formula; space group; case; method; remark; result
Nb2TaZr; P4/mmm; -; DFT (r2SCAN); -; volume 19.2 Å³ per atom
Ca3F10Tl4; I4/mmm; -; DFT (r2SCAN); -; hole mass (in the ab plane) 1.6 m_e
Na2CaPbCl6; R3; -; r²SCAN+rVV10; -; "electron mass (in the ab plane) 1.4 m_e; electron mass (along c) 2.1 m_e"
C2La6NS3; C2/m; -; DFT (r2SCAN); -; "mean Bader charge (La) 1.70 e; mean Bader charge (C) -2.06 e; mean Bader charge (N) -1.85 e; mean Bader charge (S) -1.41 e"
PbMgBr4; P2/m; -; hybrid DFT (HSE06); -; "calculated least direct gap 4.39 eV; calculated band gap with spin-orbit coupling 3.27 eV; calculated least direct gap with spin-orbit coupling 3.68 eV"
BMg8Ni4; Fd-3m; -; DFT (r2SCAN); -; calculated band gap 0.00 eV
MoRh4Ti5; P4/mmm; -; DFT (r2SCAN); -; "colour CIELAB (L*) 77; colour CIELAB (a*) 0.00; colour CIELAB (b*) 3; colour CIELAB (C*) 3"
Co4InLa8; C2/m; -; DFT (r2SCAN); -; "elastic constant (C44) 12.4 GPa; elastic constant (C55) 15.0 GPa; elastic constant (C66) 24.0 GPa; elastic constant (C15) 5.6 GPa; elastic constant (C25) -3.5 GPa; elastic constant (C35) -5.3 GPa"
Ga3ZnZr3; C2/m; -; DFT (r2SCAN); -; mean interband ε2 from 800 to 2500 nm 31
CsInPo2; I4/mcm; -; r²SCAN+rVV10; -; "electrons per atom (filled shells, Cs 5p) 6.0; band centre from the valence band top (filled shells, Cs 5p) -8.59 eV; electrons per atom (filled shells, In 5s) 1.2; band centre from the valence band top (filled shells, In 5s) -4.96 eV; electrons per atom (filled shells, In 5p) 1.7; band centre from the valence band top (filled shells, In 5p) -3.60 eV"
AlLa2Ni3Sn4; P-4m2; Mössbauer signal from 119Sn nuclei; DFT (r2SCAN); -; mean isomer shift against CaSnO3 or SnO2 1.69 mm/s
MgH2Se2O8; P21/c; -; DFT (r2SCAN); -; "electrons per atom (filled shells, H 1s) 0.3; band centre from the valence band top (filled shells, H 1s) -6.97 eV; electrons per atom (filled shells, Se 4p) 1.4; band centre from the valence band top (filled shells, Se 4p) -5.43 eV; electrons per atom (filled shells, O 2p) 4.9; band centre from the valence band top (filled shells, O 2p) -2.31 eV"
Li2O10Si3V3; C2/c; -; r²SCAN+U; -; calculated band gap 2.33 eV
C4H12N2O6V2; P21/c; -; r²SCAN+U+rVV10; -; electron mass (along c) 1.8 m_e
AlC2Hf4N; P63/mmc; -; DFT (r2SCAN); -; "colour CIELAB (L*) 75; colour CIELAB (a*) -2; colour CIELAB (b*) 0.00; colour CIELAB (C*) 2"
Pb2Pt3Se2; Cmcm; -; DFT (r2SCAN); -; "reflectance (450 nm) 47 %; reflectance (550 nm) 48 %; reflectance (633 nm) 48 %; reflectance (650 nm) 48 %"
Al4Li3Rh2; P-3m1; -; DFT (r2SCAN); -; "colour CIELAB (L*) 80; colour CIELAB (a*) 6; colour CIELAB (b*) 7; colour CIELAB (C*) 10"
GePd4; Cmmm; -; DFT (r2SCAN); metallic, and in good metals electrons carry most of the heat; "bulk over shear modulus 3.22; longitudinal sound speed 4.70 km/s; transverse sound speed 2.20 km/s; mean sound speed 2.48 km/s; Debye temperature 294 K; minimum lattice thermal conductivity 0.80 W/(m K)"
Ge3InNi4Sr2; P-4m2; -; DFT (r2SCAN); -; "mean Bader basin volume (Sr) 17.4 Å³; mean Bader basin volume (Ni) 16.1 Å³; mean Bader basin volume (In) 20.2 Å³; mean Bader basin volume (Ge) 20.2 Å³"
Ca4Cu4Si3; Cmcm; -; DFT (r2SCAN); -; "unscreened plasma energy of free electrons 2.69 eV; least unscreened plasma energy over polarisations 1.78 eV; lowest plasmon 13.18 eV; plasmonic quality −ε1/ε2 at 633 nm 0.01; sunlight absorbed by an opaque piece 46 %; daylight through a 10 nm film 29 %"
AgLaNb2O7; I-4m2; -; DFT (r2SCAN); -; "electron density of states mass 1.4 m_e; effective density of conduction states at 300 K 4.3e+19 per cm³; distance to the next conduction band 0.04 eV; hole mass 4.4 m_e; hole density of states mass 10 m_e; effective density of valence states at 300 K 8.4e+20 per cm³"
Y8Pd24Al; Pm-3m; -; DFT (r2SCAN); -; "nearest neighbours (Pd–Al) 2.40 Å; nearest neighbours (Pd–Pd) 2.77 Å; nearest neighbours (Y–Pd) 2.91 Å"
Ba2IrO4; I41/acd; -; DFT (r2SCAN); -; "magnetisation 0.10 T; spin polarisation at Fermi level -56 %"
AsCsTe3Zn; P21/m; -; r²SCAN+rVV10; -; "mean Bader basin volume (Cs) 39.1 Å³; mean Bader basin volume (Zn) 16.1 Å³; mean Bader basin volume (As) 20.4 Å³; mean Bader basin volume (Te) 42.2 Å³"